At the r2SCAN meta-GGA level, orthorhombic BeSr2O3 (Cmce, #64) shows a r2SCAN high-frequency relative permittivity of 3.45.
At the r2SCAN meta-GGA level, SrGa2Te4 (I422) shows a theoretical density of 5.22 g cm⁻³, an energy relative to competing phases of 12 meV/atom and a cohesive energy of 3.24 eV/atom.